DFT results

compound & case & method & remark & result \\
\hline
Q³ α-cristobalite SiO2(101) surface (4.9 SiOH nm⁻²) & band of the bend of OH bonded to Si (the lower in wavenumber of 2 such; one mode per cell) at the reacting site after the step O-H* + SiH3(NiPr2) → O-SiH3* + HNiPr2, 1.6 nm² cell & DFT (PBEsol) & not checked against measurements; the product may have lower forms; less sure, as it couples to atoms that were held; rough, from few k-points & infrared intensity (per cell, summed over both in-plane directions) 74 km/mol \\
Si(100)-(2×1), with one H on each dimer atom & band of the bend of CH bonded to two C and Ru (the 2nd highest in wavenumber of 6 such; one mode per cell) at the reacting site after the step Si-H* + RuCp2 → Si-Ru(C5H5)* + CpH, 1.2 nm² cell & rev-vdW-DF2 & not checked against measurements; the product may have lower forms & infrared intensity (per cell, field normal to the surface) 0.0 km/mol \\